DFT results

ωB97X-D3(BJ) predicts that the reactant complex of the gas-phase reaction Hf(CH3O)3Cp + HOSiH2OSiH2OH → Hf(OSiH2OSiH2OH)(CH3O)3 + CpH (singlet; path: direct proton transfer from the second OH; second reactant: a molecular model of a pair of neighbouring silanols; surface modeled: silica) has an entropy at 298 K and 1 bar relative to the separated reactants of -265.9 J/(mol K), a Hf-O distance (additional bond between the two reactants) of 2.31 Å, a Hf-O Mayer bond order (additional bond between the two reactants) of 0.38, a O-Si distance (additional bond between the two reactants) of 1.93 Å, a O-Si Mayer bond order (additional bond between the two reactants) of 0.54 and a total Hirshfeld charge on the first reactant's atoms of 0.00 e.
r2SCAN+rVV10 gives a freestanding (100)-oriented nonpolar Pbcn Hf₀.₅Zr₀.₅O₂ thin film with a thickness of 6 cation layers (1 H₂O adsorbed on each side of the slab per 30 Å² cell, Hf and Zr on alternating planes, indexed to a 4.9 × 5.7 × 5.2 Å bulk cell) (remark: not checked against measurements) an effective coordination number in cation layer 1 (counted from the surface, mean of both faces) of 5.2, an effective coordination number in cation layer 2 (counted from the surface, mean of both faces) of 5.8 and an effective coordination number in cation layer 3 (counted from the surface, mean of both faces) of 5.8.
r2SCAN gives an O atom (bonded to 2 In and 2 Zn; 3.61 Å from the defect) at interstitial H (charge +1; as a hydroxyl; nearest metals Zn at 2.5 Å, Zn at 2.7 Å, Zn at 2.8 Å, In at 2.9 Å and Ga at 3.6 Å) in amorphous In-Ga-Zn oxide (In:Ga:Zn = 4:2:3) (remark: such values missed their lab check; a learned potential made the glass) a quadrupole coupling C_Q of ¹⁷O of -2.81 MHz and a field-gradient asymmetry η of 0.87.
HSE06 ΔSCF on r2SCAN+rVV10 geometries predicts that a C atom (in C4H8O; bonded to 2 H and 2 C; one of 2 alike) of reacted butanal (inserted into a surface Si-Si bond) on Cl-terminated Si(100)-(2×1) (one Cl per dimer atom) (θ = 0.85 nm⁻²) (remark: not checked against measurements; other products may be lower) has a core-level C 1s binding-energy shift (relative to C bonded to 2 H and 2 C in gaseous butanal, 1.52 and 1.52 Å from its heavy neighbours) of -1.13 eV.
r2SCAN gives the 11 O atoms (those within 4 Å of the defect) at an O vacancy holding one H (charge -1; as H on metal; the missing O was bonded to 2 In, 1 Ga and 1 Zn; nearest metals Ga at 1.8 Å, Zn at 1.9 Å, In at 2.3 Å, In at 3.5 Å and In at 3.6 Å) in amorphous InGaZnO₄ generated with a cooling rate of 270 K/ps (remark: not checked against measurements; a learned potential made the glass; metals trap two of the electrons, and in HSE06 such forms are almost never as stable as charge +1; includes a lasting rearrangement of the glass; without the cell's charged background, about 0.2 eV higher per unit of positive charge) a mean initial-state O 1s binding-energy shift (relative to the same atoms without the defect) of -0.05 eV.
a collision-limit estimate on CCSD(T)//PBE0-D3(BJ) gives the gas-phase reaction Ga(allyl)Me2 → GaMe2 + allyl (remark: not checked against measurements; the program warned about an electronic state) a log10 of an upper bound on the high-pressure rate constant in s⁻¹ (200 °C) of -10.2, a log10 of an upper bound on the high-pressure rate constant in s⁻¹ (300 °C) of -5.2 and a log10 of an upper bound on the high-pressure rate constant in s⁻¹ (400 °C) of -1.7.
ωB97M(2)//PBE0-D3(BJ) gives the gas-phase reaction Al(N(CH3)2)(C2H5)2 → Al(N(CH3)2) + CH3CH2CH2CH3 (remark: not checked against measurements) a reaction enthalpy at 298 K of 91.5 kJ/mol.
r2SCAN predicts that H interstitial in amorphous In-Ga-Zn-O (In:Ga:Zn = 1:2:1) (171-atom model no. 1, EF = E_CBM, chemical potential from ½H₂) (remark: a learned potential made the glass; not checked against measurements; includes a lasting rearrangement of the glass) has a formation energy at the most stable site (charge -1, as a hydroxyl beside two trapped electrons) of 0.51 eV.
transition-state theory on r2SCAN+rVV10 gives the reaction OH* + iPrOH → OiPr* + H2O (iPrOH = isopropanol) on methylated a-SiO₂ slab modeling SiOCH, bearing 2.8 Si-CH₃ groups and 1.4 OH groups per nm² (surface cell area 1.45 nm², p = 10 Pa) (remark: this method missed its lab check on sticking probabilities; one patch of a glass that a learned potential made; the slab may have a lower form) a log10 of the net rate per site in s⁻¹, ignoring competing reactions (150 °C) of -7.2, a log10 of the net rate per site in s⁻¹, ignoring competing reactions (250 °C) of -6.1, a log10 of the net rate per site in s⁻¹, ignoring competing reactions (350 °C) of -5.3 and a log10 of the net rate per site in s⁻¹, ignoring competing reactions (450 °C) of -4.7.
r2SCAN gives K on C's site in 3C-SiC (space group F-43m) (remark: this charge state isn't settled) a Bader charge of the K atom (defect charge +1) of 0.71 e.
ωB97M-V/SMD//B3LYP-D4 predicts that the aqueous cleavage of the Si-Si bond of Si(BH3⁻)(SiH3)(OH)-SiH3 (a cluster model of silicon with boron) by HF (3 further explicit waters, etchant at 1 mol/L, direct path with no adduct) (remark: this method missed its lab check) has a gas-phase electronic part of the Gibbs energy barrier at 25 °C of 40.5 kJ/mol, a continuum solvation part of the Gibbs energy barrier at 25 °C of -5.0 kJ/mol, a zero-point part of the Gibbs energy barrier at 25 °C of 8.1 kJ/mol, a thermal enthalpy part of the Gibbs energy barrier at 25 °C of -2.0 kJ/mol and an entropic (-TΔS) part of the Gibbs energy barrier at 25 °C of 55.6 kJ/mol.
PBEsol gives H segregant at the Ti-terminated Mo(110)/TiN(111) coincidence interface (Γ = 1/0.98 atoms/nm², 14:13 interface supercell, twisted by 0.8°, TiN lattice strained 0.2% and -2.7%) (remark: not checked against measurements; an idealized interface, with no sites tried inside the TiN) a segregation energy from an interstitial site in bulk Mo (negative if bound) (most stable site) of -1.05 eV.
scalar-relativistic LDA predicts that a two-atom system of uncharged He and Li in free space (lowest-energy state found, with respect to the isolated atoms) (remark: not checked against measurements) has an interaction energy (0.05 Å apart) of 1369.1 eV, an interaction energy (0.07 Å apart) of 892.9 eV, an interaction energy (0.1 Å apart) of 549.8 eV, an interaction energy (0.125 Å apart) of 398.7 eV, an interaction energy (0.15 Å apart) of 303.7 eV and an interaction energy (0.2 Å apart) of 195.2 eV.
DD-RSH-CAM gives P on the S site in wurtzite CdS (space group P6₃mc, #186) (remark: a charge may not be stable; this method missed its lab check) a highest stable charge of 4 e.
r2SCAN+rVV10 gives tetragonal (P42/nmc) ZrO2 with Ba on 6.25% of the cation sites and compensating vacancies on 3.12% of the O sites (stress-free, one quasi-random Zr30Ba2O62 cell) (remark: this method missed its lab check; the tetragonal cell is distorted, and is tetragonal only on average) an energy relative to the polar Pca21 phase of -10.2 meV per formula unit.
HSE06-D3(BJ)//r2SCAN+rVV10 gives the reaction Cl* + H* → HCl(g) (recombinative desorption) at two bonded surface atoms (Ge-Cl and Ge-H) on otherwise hydrogen-terminated Si(110) surface (1.25 nm² surface cell) (remark: not checked against measurements) a reaction energy (to the separated products) of 2.19 eV, a reaction energy (to the adsorbed products, before desorption) of 1.87 eV and a desorption energy of the gaseous product of 0.32 eV.
r2SCAN+rVV10 gives single Sr atom on freestanding monolayer h-BN with a tetravacancy (one B and its three nearest neighbours missing) (at the transition state for crossing the sheet) a deformation energy of the sheet of 0.77 eV.
DD-r2SCAN predicts that Ir at an interstitial site in alpha-Al₂O₃ (N↑ − N↓ equivalent to 0 μB at q = -1 and 1 μB at q = -2) (remark: the same atoms are lower as another defect) has a transition level above valence band (-1/-2) of 8.12 eV and a transition level below conduction band (-1/-2) of 2.03 eV.
r2SCAN-D4//ωB97X-D3(BJ) predicts that dissociative electron attachment to gas-phase AuCl(PF₃) yielding Cl⁻ and Au(PF₃) (remark: not checked against measurements) has a thermochemical threshold energy at 0 K of 0.98 eV.
rev-vdW-DF2 gives scission of surface-bound SiCl₃CH₃ into surface-bound CH₃ and SiCl₃ on W(110) (remark: this method missed its lab check; the path may rise further; only an estimate, as no saddle converged; further bonds break past the saddle) an activation barrier from the adsorbed reactant of 0.08 eV and an energy of the transition state relative to the gas-phase reactant of -0.57 eV.
transition-state theory on r2SCAN+rVV10 gives the reaction O-[C3H9Si]* + MoCl5 → O-MoCl4* + [C3H9Si]Cl at a full inhibitor layer of (dimethylamino)trimethylsilane (bound by SiMe3(NMe2) + H* → SiC3H9* + C2H7N; 2.0 per nm²), less one molecule per cell, on β-Si₃N₄(0001) with mixed OH/NH termination (6.0 and 6.0 groups per nm², respectively) (surface cell area 1.50 nm², p = 10 Pa) (remark: not checked against measurements; an unconfirmed saddle; the slab has a lower form; with estimated vibrations) a log10 of the prefactor of the reaction from the adsorbed state in s⁻¹ (400 °C) of 13.2 and a log10 of the rate constant of the reaction from the adsorbed state in s⁻¹ (400 °C) of -11.5.
ωB97M-V//ωB97X-D3(BJ) gives the gas-phase dissociation Si(OtBu)2⁺ → Si(OtBu) + OtBu⁺ (rearranged) (remark: not checked against measurements) a dissociation energy at 0 K of 2.73 eV.
HSE06 on r2SCAN geometries gives an O atom (neighbours Ga at 1.86 Å (which has 5 O), In at 2.14 Å (5 O); H at 0.994 Å; 0.99 Å from the defect) at interstitial H (charge 0; as a hydroxyl; nearest metals Ga at 2.1 Å, Ga at 2.4 Å, In at 2.7 Å, Ga at 2.7 Å and Ga at 3.3 Å) in amorphous In-Ga oxide (In:Ga = 1:5) (remark: a learned potential made the glass; this form is never the stable one in HSE06) a net s spin on the atom (in its PAW sphere) of 0.009 electrons and a net p spin on the atom (in its PAW sphere) of 0.059 electrons.
r2SCAN predicts that cobalt on a scandium site at a coherent twin boundary (CTB) on (111) in Al₃Sc (space group Pm3̄m, #221) has a Bader charge of Co (on the site nearest the fault plane) of -1.89 e, a distance from Co to its nearest atom (on the site nearest the fault plane) of 2.385 Å, a Bader charge of Co (far from the fault) of -2.36 e, a distance from Co to its nearest atom (far from the fault) of 2.413 Å and a relaxation volume (far from the fault) of -7.7 Å³.